otherwise clean GaAs(110) at ε_∥ = −1.5%, reaction H* + H* → H2(g) (recombinative desorption) at two bonded surface atoms (Ga-H and As-H), surface cell area 1.31 nm²
functional: HSE06-D3(BJ)//r2SCAN+rVV10
remark: not checked against measurements
reaction energy (to the separated products): 0.20 eV
reaction energy (to the adsorbed products, before desorption): 0.09 eV
desorption energy of the gaseous product: 0.11 eV

bixbyite yttrium sesquioxide, substitutional silicon on the yttrium site, 6-fold O-coordinated Y site, mean distance 2.28 Å, total magnetic moment 0 μB for q = -1 and 1 μB for q = -2, metastable configuration for q = -1
functional: HSE06
remark: it has rearranged away from the named sites; such energies were too low in their lab check
vertical photoionization energy (electron release from charge -2): 1.90 eV

amorphous SiO2 with an amorphous Al2O3 overlayer, O vacancy (charge 0; 3.7 Å into the amorphous Al2O3 from the interface; nearest its centre are Al at 1.5 Å, Al at 1.6 Å and Al at 1.8 Å) in a stack
functional: PBEsol on HSE06 geometries
remark: atoms' shifts narrowly missed their lab check; one small model of the interface
initial-state Al 2p binding-energy shift caused by the defect (one atom 1.5 Å from the defect's centre): -0.05 eV
initial-state Al 2p binding-energy shift caused by the defect (one atom 1.6 Å from the defect's centre): -0.01 eV
initial-state Al 2p binding-energy shift caused by the defect (one atom 1.8 Å from the defect's centre): 0.30 eV
initial-state O 1s binding-energy shift caused by the defect (one atom 2.4 Å from the defect's centre): 0.30 eV
initial-state O 1s binding-energy shift caused by the defect (one atom 2.5 Å from the defect's centre): 0.16 eV
initial-state O 1s binding-energy shift caused by the defect (mean over 2 atoms 2.7 Å from the defect's centre, the 3rd highest in value of 3 sorts there): -0.04 eV

slab of Pca2_1 Hf0.5Zr0.5O2(111) in contact on both sides with the (111) surface of short-circuited platinum electrodes, 6 cation planes thick, ordered alloy, fcc Pt strained to fit the film, abrupt single-domain model, polarization counted from cubic fluorite, with 1/2 H added for each outermost cation at its top interface, polarized away from the top interface
functional: TASK on r2SCAN+rVV10 geometries
remark: the same calculation in HSE06 missed its lab check
electron barrier (interface that the polarization points away from): 2.50 eV
electron barrier (interface that the polarization points toward): 2.77 eV
hole barrier (interface that the polarization points away from): 2.81 eV
hole barrier (interface that the polarization points toward): 2.54 eV

(101) surface of α-cristobalite SiO2 with 4.9 Q³ silanols per nm², reaction O-InEt2* + H2O → O-InEt(OH)* + C2H6 (co-reactant's ligand exchange; following O-H* + InEt3 → O-InEt2* + C2H6; the grafted In is bonded to one O and one OH of the surface), 1.63 nm² surface cell
functional: rev-vdW-DF2//r2SCAN+rVV10
remark: not checked against measurements
reaction energy (from the separated reactants to the separated products): -0.38 eV
reaction energy (from the separated reactants to the separated products, at the best site found): -0.86 eV
reaction energy (from the separated reactants to the adsorbed products, before desorption): -0.63 eV
desorption energy of the gaseous product: 0.26 eV

second intermediate in the aqueous oxidation of the Si-As bond of SiH2(OH)-AsH2 (a cluster model of arsenic-doped silicon) by H2O2 with F⁻, 3 further explicit waters, etchant at 1 mol/L, its parts already together, multistep oxidation; at this point: with the bond broken and a new group on the center
functional: B3LYP-D4/C-PCM
Si-As distance (bond to the leaving group): 3.683 Å
Si-F distance (new bond): 1.636 Å
angle between the new bond and the bond to the leaving group: 177 degrees

aqueous species Ge(C2H5NO2)(OH)(H2O)⁺, trigonal pyramidal, singlet, ligand bound by 1 carboxyl O, protonated at amine N; ligand, in any protonation state: glycinate
functional: ωB97M-V/SMD//B3LYP-D4 with no outer waters
intrinsic atomic orbital charge on Ge: 0.94 e
intrinsic atomic orbital charge on the glycinate ligand: 0.42 e
intrinsic atomic orbital charge on the hydroxide ligand: -0.49 e
intrinsic atomic orbital charge on the water ligand: 0.14 e
intrinsic atomic orbital charge on the most positive H: 0.430 e

a-In-Ga-Zn-O (In:Ga:Zn = 1:1:2) containing an O_i defect, site whose relaxed q = 0 state is a peroxy group, bonds in Å: first O to Ga 1.93 and Zn 2.04, second O to Ga 1.89 and Zn 1.97
functional: HSE06
remark: a learned potential made the glass; not checked against measurements, and a related check on crystals missed; a single hole may be bound too weakly; one site in one model; includes a lasting rearrangement of the glass
transition level below conduction band (0/-1): 1.16 eV
transition level above valence band (0/-1): 1.27 eV

V_O defect in the interface region of a-HfO2 on a-Al2O3, a-Al2O3 side, 5.0 Å from interface 1, site with 3 Al nearest neighbors
functional: HSE06
remark: one site in one model
net spin moment (charge state +1): 1 μB
shortest distance across the vacancy, Al-Al (charge state +1): 2.97 Å
largest Hirshfeld spin of one atom, on Al (charge state +1): 0.27 μB

reaction Ru(dmpd)2* + O* → Ru(CH3C(CH)CHC(CH2)CH3)(dmpd)* + OH* on Ru(0001) precovered with 5.0 O per nm², 1.59 nm² cell, dmpd: 2,4-dimethylpentadienyl
functional: harmonic transition-state theory on optB88-vdW//rev-vdW-DF2
remark: the same calculation in rev-vdW-DF2 missed its lab check on clean surfaces' barriers; may be too fast, as any rise to the separated fragments isn't counted
log10 of the forward rate constant in s⁻¹ (200 °C, per site at unit coverages): 1.1
log10 of the forward rate constant in s⁻¹ (300 °C, per site at unit coverages): 3.2
log10 of the forward rate constant in s⁻¹ (400 °C, per site at unit coverages): 4.7

zircon-type hafnium(IV) silicate, boron-phosphorus pair (B_Si–P_Si), ground-state configuration in each charge state
functional: DD-r2SCAN
remark: the supercell may bias an open shell's anisotropy; not checked against measurements
lowest principal value of the elastic dipole (positive if it expands the crystal) (charge +1, Fermi level at the valence band top): -20.4 eV
middle principal value of the elastic dipole (positive if it expands the crystal) (charge +1, Fermi level at the valence band top): -12.0 eV
highest principal value of the elastic dipole (positive if it expands the crystal) (charge +1, Fermi level at the valence band top): -4.8 eV

amorphous InGaO_x (In/Ga = 1/2), In atom (neighbours O at 2.09, 2.14, 2.14, 2.17 and 2.26 Å; nearest metal Ga at 3.07 Å; 6.3 Å from the defect) at an O vacancy holding one H (charge 0; as H on metal; the missing O was bonded to 2 In and 2 Ga; nearest metals Ga at 1.8 Å, In at 2.0 Å, In at 2.3 Å, Ga at 2.5 Å and Ga at 3.7 Å)
functional: r2SCAN
remark: a learned potential made the glass; it may ionize in a larger cell; this form is never the stable one in HSE06
net s spin on the atom (in its PAW sphere): 0.002 electrons
net p spin on the atom (in its PAW sphere): 0.000 electrons
net d spin on the atom (in its PAW sphere): 0.000 electrons